Calculations on antipolar o-ZrO2 (Pbca) (epitaxially strained to the (001) plane of the polar phase at -3% biaxial strain, in its own lowest-energy orientation) with HSE06 on r2SCAN+rVV10 geometries (remark: not checked against measurements) yield a highest filled level relative to the polar Pca21 film's (aligned at the anions) of -0.21 eV and a lowest empty level relative to the polar Pca21 film's (aligned at the anions) of -0.19 eV.